Simulation summary

r²SCAN gives ZnMnF5 (C2/c, no. 15) a maximum local spin moment of 3.750 μ_B. HSE06 predicts that PbSrFeBiO6 (F-43m, no. 216) (under 4 GPa) has a maximum local spin moment of 3.070 μ_B. HSE06 gives Mg4VN4 (P-43m, no. 215) (biaxially strained by +1.2% in the (110) plane) a maximum local spin moment of 1.032 μ_B. r²SCAN predicts that Ba3Ir2NiO9 (P63/mmc) has a maximum local spin moment of 1.730 μ_B. revPBE predicts that TiBiSc2O6 (R3) has a maximum local spin moment of 0.335 μ_B. LDA predicts that manganese dichloride (MnCl2) (C2/m, no. 12) (applied [010]–[100] shear of +4.5%) has a maximum local spin moment of 4.258 μ_B, an elastic strain energy of 2.847 meV per atom and a σ_shear of 0.989 GPa. PBE+U gives Gd2MnNiO6 (P21/c, no. 14) a maximum local spin moment of 6.850 μ_B. HSE06 predicts that CoZnO2 (P1, no. 1) (keeping the MnZnO2 lattice) has a maximum local spin moment of 2.519 μ_B.